Q: What does DFT (r2SCAN) give for tetragonal K2CaH4 (space group I4/mmm, tetragonal)?
A: The ε_elec from r2SCAN is 2.74.

Q: What does r²SCAN+rVV10 give for monoclinic Ba2PbO3 (space group P2, monoclinic)?
A: The magnetic moment per atom is 0.00 μB/atom.